## V7Mn [I4/mmm]
GGA-PBEsol results
bulk elastic modulus: 212 GPa

## Ti2SiMoC4 [#156], ε_biax = -3% in the (0001) plane
GGA-PBEsol results
volume per atom: 11.7 Å³ per atom

## Ru4Pt3 [#44]
PET-OMat-S (machine-learned potential) results
volume per atom: 14.5 Å³ per atom

## Au6Sn2Bi3Sb [#38]
HSE results
near-Fermi-level density of states (DOS, window half-width ≈ 0.4 eV): 0.355 states/eV per atom

## YFe2Ge2 [#139], ε_biax = +0.75% in the (001) plane
GGA-PBEsol results
remark: doubtful
total magnetic moment per atom: 0.16 Bohr magnetons per atom

## LaTa2Sn2 [#139], constrained to the LaTa2Ge2 lattice
r²SCAN results
near-Fermi-level density of states (DOS, window half-width ≈ 0.2 eV): 0.297 states/eV per atom

## TeAsI [#5]
MACE-MPA-0+D3(BJ) (machine-learned potential) results
volume per atom: 31.7 Å³ per atom

## MgCo2Pb [#123], constrained to the MgCo2Sn lattice
MACE-MPA-0 (machine-learned potential) results
VRH shear modulus G: 67.18 GPa
Hill Young's modulus EH: 177.1 GPa
elastic modulus C11: 261.8 GPa
elastic modulus C12: 74.88 GPa
elastic modulus C13: 140.0 GPa
elastic modulus C33: 229.6 GPa